Calculations on an O atom (bonded to 4 In at 2.10 to 2.29 Å) in amorphous In-Zn oxide (In:Zn = 5:1) (defect-free, quenched sample 6) with r2SCAN with semicore states (remark: such values missed their lab check; a learned potential made the glass) yield a nuclear quadrupole coupling constant C_Q of ¹⁷O of 1.90 MHz.